amorphous indium-gallium oxide (3:1 In:Ga), In atom (bonded to 5 O; 3.89 Å from the defect) at an O vacancy (charge +2; the missing O was bonded to 2 In and 1 Ga; nearest metals Ga at 2.3 Å, In at 2.5 Å, In at 2.5 Å, Ga at 2.6 Å and In at 2.9 Å) by DFT-r2SCAN (remark: not checked against measurements; a learned potential made the glass; without the cell's charged background, about 0.2 eV higher per unit of positive charge; with the core hole its sign may differ) => initial-state ΔBE(In 1s) vs. the In mean in the defect-free film 0.20 eV, initial-state In 1s core-level binding energy shift relative to the same atom in the defect-free structure 0.25 eV
amorphous indium-zinc oxide (1:1 In:Zn), In atom (bonded to 5 O; 3.66 Å from the defect) at interstitial H (charge -1; as H on metal; nearest metals Zn at 1.7 Å, In at 1.9 Å, Zn at 2.9 Å, Zn at 3.3 Å and Zn at 3.4 Å) by DFT-r2SCAN (remark: not checked against measurements; a learned potential made the glass; usually not the lowest form at this charge; includes a lasting rearrangement of the glass; without the cell's charged background, about 0.2 eV higher per unit of positive charge; with the core hole its sign may differ) => initial-state ΔBE(In 1s) vs. the In mean in the defect-free film 0.09 eV, initial-state In 1s core-level binding energy shift relative to the same atom in the defect-free structure 0.18 eV
amorphous indium-zinc oxide (5:1 In:Zn), In atom (bonded to 6 O; 2.63 Å from the defect) at interstitial H (charge -1; as a hydroxyl; nearest metals In at 2.6 Å, In at 2.6 Å, In at 2.7 Å, Zn at 2.9 Å and In at 2.9 Å) by DFT-r2SCAN (remark: not checked against measurements; a learned potential made the glass; it may ionize in a larger cell; metals trap two of the electrons, and in HSE06 such forms are almost never as stable as charge +1; includes a lasting rearrangement of the glass; without the cell's charged background, about 0.2 eV higher per unit of positive charge; with the core hole its sign may differ) => initial-state ΔBE(In 1s) vs. the In mean in the defect-free film -0.51 eV, initial-state In 1s core-level binding energy shift relative to the same atom in the defect-free structure 0.01 eV
a-In–Ga–Zn–O with cation ratio In:Ga:Zn = 3:2:1, In atom (bonded to 6 O; 3.94 Å from the defect) at interstitial H (charge -1; as a hydroxyl; nearest metals Ga at 2.3 Å, Ga at 2.5 Å, In at 2.6 Å, In at 3.1 Å and In at 3.2 Å) by DFT-r2SCAN (remark: not checked against measurements; a learned potential made the glass; metals trap two of the electrons, and in HSE06 such forms are almost never as stable as charge +1; includes a lasting rearrangement of the glass; without the cell's charged background, about 0.2 eV higher per unit of positive charge; with the core hole its sign may differ) => initial-state ΔBE(In 1s) vs. the In mean in the defect-free film -0.37 eV, initial-state In 1s core-level binding energy shift relative to the same atom in the defect-free structure -0.38 eV
a-In–Ga–Zn–O with cation ratio In:Ga:Zn = 2:1:1, In atom (bonded to 6 O; 2.68 Å from the defect) at an O vacancy holding two H (charge +2; as one H on metal and a hydroxyl; the missing O was bonded to 1 In, 2 Ga and 1 Zn; nearest metals Ga at 1.7 Å, Zn at 2.0 Å, In at 2.2 Å, Ga at 2.9 Å and In at 3.8 Å) by DFT-r2SCAN (remark: not checked against measurements; a learned potential made the glass; without the cell's charged background, about 0.2 eV higher per unit of positive charge; with the core hole its sign may differ) => initial-state ΔBE(In 1s) vs. the In mean in the defect-free film 0.32 eV, initial-state In 1s core-level binding energy shift relative to the same atom in the defect-free structure 0.02 eV
a-In–Ga–Zn–O with cation ratio In:Ga:Zn = 10:1:1, In atom (bonded to 5 O; 2.78 Å from the defect) at an O vacancy holding two H (charge +2; as one H on metal and a hydroxyl; the missing O was bonded to 3 In and 1 Ga; nearest metals Ga at 1.8 Å, In at 2.2 Å, In at 2.5 Å, In at 2.8 Å and In at 3.6 Å) by DFT-r2SCAN (remark: not checked against measurements; a learned potential made the glass; includes a lasting rearrangement of the glass; without the cell's charged background, about 0.2 eV higher per unit of positive charge; with the core hole its sign may differ) => initial-state ΔBE(In 1s) vs. the In mean in the defect-free film 0.62 eV, initial-state In 1s core-level binding energy shift relative to the same atom in the defect-free structure -0.20 eV
amorphous In-Ga oxide (In:Ga = 2:1), In atom (with a share of the trapped electrons; neighbours O at 2.15, 2.28, 2.38 and 2.41 Å; nearest metal In at 3.02 Å; 3.02 Å from the defect) at interstitial H (charge -1; as a hydroxyl; nearest metals In at 2.8 Å, In at 2.8 Å, In at 3.0 Å, In at 3.0 Å and In at 3.2 Å) by DFT-r2SCAN (remark: not checked against measurements; a learned potential made the glass; metals trap two of the electrons, and in HSE06 such forms are almost never as stable as charge +1; includes a lasting rearrangement of the glass; without the cell's charged background, about 0.2 eV higher per unit of positive charge; with the core hole its sign may differ) => initial-state ΔBE(In 1s) vs. the In mean in the defect-free film 0.35 eV, initial-state In 1s core-level binding energy shift relative to the same atom in the defect-free structure -0.16 eV
amorphous indium-zinc oxide (2:1 In:Zn), In atom (bonded to 6 O; 2.93 Å from the defect) at an O vacancy holding two H (charge +2; as one H on metal and a hydroxyl; the missing O was bonded to 4 In; nearest metals In at 2.1 Å, In at 2.3 Å, In at 2.3 Å, In at 2.7 Å and Zn at 3.7 Å) by DFT-r2SCAN (remark: not checked against measurements; a learned potential made the glass; without the cell's charged background, about 0.2 eV higher per unit of positive charge; with the core hole its sign may differ) => initial-state ΔBE(In 1s) vs. the In mean in the defect-free film 0.33 eV, initial-state In 1s core-level binding energy shift relative to the same atom in the defect-free structure -0.02 eV
amorphous In-Ga-Zn oxide (In:Ga:Zn = 4:1:1), In atom (neighbours O at 2.16, 2.22, 2.27, 2.32 and 2.49 Å; H at 1.78 Å; nearest metal Zn at 3.15 Å; 1.78 Å from the defect) at two interstitial H from a split H2 (charge 0; as one H on metal and a hydroxyl; the metals nearest to either H are In at 1.8 Å, In at 2.6 Å, In at 2.6 Å, In at 2.6 Å and In at 2.7 Å) by DFT-r2SCAN (remark: not checked against measurements; a learned potential made the glass; with the core hole its sign may differ) => initial-state ΔBE(In 1s) vs. the In mean in the defect-free film 0.29 eV, initial-state In 1s core-level binding energy shift relative to the same atom in the defect-free structure -0.32 eV